Calculated properties

At the PBEsol level, Si: the Si(001) surface with 1 Al, 2 O and 1 H added, structure cbda5e shows an energy from the start of 1.02 eV.